{"formula": "wurtzite GaN", "sg": "P6_3mc", "case": "(Mn(Ga)–Vac(N)) defect complex, charge -1, spin 2, about C1 symmetry, nucleus: Ga with 3 N at 1.97 to 2.02 Å, 2.76 Å from the atom with the most spin", "xc": "r2SCAN on HSE06 geometries", "remark": "may be spin-contaminated", "⁶⁹Ga quadrupole coupling constant [MHz]": 13.5, "spin density integrated over the atom's Voronoi cell [electrons]": -0.183}
{"formula": "monoclinic Ga2O3", "case": "(Ge(Ga)–Ti(Ga)) defect complex, charge +1, spin 1/2, on the Ga site with 4 O at a mean 1.84 Å and the Ga site with 6 O at a mean 2.00 Å, about C1 symmetry, nucleus: Ga with 4 O at 1.83 to 1.87 Å, 3.45 Å from the atom with the most spin", "xc": "HSE06", "⁶⁹Ga quadrupole coupling constant [MHz]": 15.9, "EFG asymmetry parameter η": 0.66, "spin density integrated over the atom's Voronoi cell [electrons]": 0.001, "site-projected net spin of s character (PAW sphere) [electrons]": 0.001, "p-orbital spin population in the atom's PAW sphere [electrons]": 0.001}